Calculations on trigonal NiPbTeO6 (P312) with PBEsol+DMFT yield a largest persistent d-electron local moment in the paramagnet of 0.000 μ_B and a maximum instantaneous local moment of a d shell of 1.200 μ_B.
With r2SCAN, we obtain for Ba4PbSeI2 (P2/m) (-3% biaxial strain in the (001) plane) a longest Pb bond length in the first coordination shell of 3.368 Å and a lattice strain perpendicular to the (001) planes of 2.805 %.
Calculations on tetragonal PbCdS2 (I-42d) (same cell size and shape as PbZnS2) with r2SCANh yield a theoretical Eg of 2.07 eV.
With vdW-DF2, we obtain for monoclinic Pb5ZnSe6 (C2/m) (+2% strain applied along the [001] axis) an orientationally averaged effective hole mass (harmonic average) of 0.330 m_0.
Calculations on orthorhombic TaNbMo2 (Pmmm) (-1% (010) biaxial strain) with HSE06 yield a cell volume per atom of 16.4 Å³/atom.
Calculations on ZnV2Se4 (C2/m) (+0.5% biaxial strain in the (001) plane) with LDA yield a density of states within about 0.2 eV of the Fermi energy of 0.535 states/eV per atom.
With GW (G₀W₀@HSE06), we obtain for CdSnO2 (Imma) a theoretical Eg of 1.57 eV.
With r2SCAN+rVV10, we obtain for hexagonal WMo2Se6 (P-6m2) a formation energy per atom of -0.69 eV atom⁻¹.
Calculations on Hg4STe3 (P3m1) with PET-OMat-S (machine-learned potential) yield a GH of 13.13 GPa, a VRH Young's modulus of 35.07 GPa, an elastic modulus C11 of 53.39 GPa, an elastic modulus C12 of 29.72 GPa, an elastic modulus C13 of 22.70 GPa and an elastic modulus C33 of 62.86 GPa.
Calculations on orthorhombic TaCuTe5 (Cmcm) with rVV10 (remark: without LO-TO splitting) yield a highest optical phonon frequency at Γ of 183 1/cm.
With r2SCAN, we obtain for orthorhombic TaIr2Co (Ama2) a density of 18.60 g/cm³, a mean distance to the closest neighbouring atom of 2.616 Å, a lattice parameter a of 4.372 Å, a cell parameter along the b axis of 9.438 Å, a cell length c of 5.403 Å and a ⟨d⟩ from the Ta site to its 12 NNs of 2.714 Å.
Calculations on cubic TiNi3 (Fm-3m) with TPSS yield a density of states within about 0.2 eV of the Fermi energy of 0.837 states/eV per atom and a ⟨vF⟩ of 2.634 10⁵ m/s.
With PBEsol, we obtain for monoclinic LiFeBr2I2 (C2) (-0.75% (001) biaxial strain) (remark: doubtful) an orientationally averaged effective hole mass (harmonic average) of 1.435 m_0.
Calculations on trigonal SiGeC2 (P3m1) (P = 2 GPa) with MS0 yield a theoretical minimum direct band gap of 3.772 eV.
Calculations on trigonal Hf3ZrBi2P2 (P3m1) with HSE06 yield a formation energy per atom of -1.00 eV atom⁻¹.
Calculations on Y4SeS2 (R-3m) with LDA yield a B0 of 86 GPa.
Calculations on FeB-type TiSi (Pnma) with r2SCAN yield a density of states within about 0.2 eV of the Fermi energy of 0.277 states/eV per atom.
With PBEsol, we obtain for TiNb2Cd (P42/mmc) a formation energy per atom of 0.09 eV atom⁻¹.
With HISS, we obtain for orthorhombic CoPt3Ni2Si3 (Imm2) (+1% strain applied along the [001] axis) a density of states within about 0.2 eV of the Fermi energy of 0.363 states/eV per atom.
Calculations on monoclinic Cd4Hg2SeTe5 (Cm) (P = 2 GPa) with Stillinger-Weber (force field) yield a cell volume per atom of 31.4 Å³/atom.
Calculations on tetragonal CuScOTe (P4/nmm) with LDA (remark: doubtful: it includes the strain energy of another functional's geometry) yield a formation energy per atom of -1.84 eV atom⁻¹.
Calculations on orthorhombic Li5PS4Cl2 (Amm2) (-3% strain applied along the [010] axis) with LDA yield a me* of 1.21 m_0.
Calculations on orthorhombic Hf2Zr4CoSn2 (Amm2) with MACE-MPA-0 (machine-learned potential) yield a GH of 46.17 GPa, a VRH Young's modulus of 121.5 GPa, a Poisson's ratio (Hill) of 0.316, a longitudinal wave speed cL in a polycrystal of 4.380 km/s, a transverse sound velocity vt of the polycrystalline aggregate of 2.271 km/s and an elastic-constant Debye temperature TD of 274.4 K.
With PBEsol, we obtain for tetragonal SrLa4Mg (P4/mmm) an elastic modulus C33 of 34.69 GPa, an elastic modulus C44 of 22.62 GPa, a Poisson's ratio (Hill) of 0.258, a longitudinal wave speed cL in a polycrystal of 2.884 km/s, a transverse sound velocity vt of the polycrystalline aggregate of 1.647 km/s and an elastic-constant Debye temperature TD of 166.3 K.